Simulation summary

rhombohedral BaCa(CO3)2 (R32) was studied in HSE, where its calculated band gap Eg equals 6.4 eV.

trigonal Ba2MgH6 (P-3m1) was studied in HSE, where its calculated band gap Eg equals 3.9 eV.

rhombohedral BaBe(BF4)F3 (R3m) was studied in r²SCAN, where its calculated band gap Eg equals 8.0 eV.

Within r2SCANh, trigonal Th2(CN2)N2 (P-3m1) is found to have a calculated band gap Eg of 3.1 eV.

Within HSE, cubic K3InBr3Cl (Pm-3m) is found to have a calculated band gap Eg of 2.5 eV.

Eu2CoH6Cl (R-3m) was studied in r²SCAN, where its calculated band gap Eg equals 0.1 eV.

cubic VFeCoSi (F-43m) was studied in HSE, where its calculated band gap Eg equals 0.0 eV.

Within r2SCAN+rVV10, CoICl (Cc) is found to have a calculated band gap Eg of 1.6 eV.